| Compound | System | Method | Remark | Ground-state Bader charge of C [e] | Bader charge on core-ionised C, counting the hole's positive charge [e] | ΔN_Bader of the adsorbate (core-hole state minus ground state, overestimates charge transfer) | Range of initial-state C 1s core-level shifts among like atoms (max − min) [eV] |
|---|---|---|---|---|---|---|---|
| amorphous SiO2 with 4.1 OH per nm² | C atom (in a molecule with no bond to the surface; bonded to 3 C and Ru; one of 3 alike) of intact adsorbed (2,4-dimethylpentadienyl)(ethylcyclopentadienyl)ruthenium, coverage 0.69 per nm² | r2SCAN on r2SCAN+rVV10 geometries | one small patch, and a learned potential made the glass; the surface is metastable, as it has a lower form | -0.09 | -1.19 | 0.06 | 0.31 |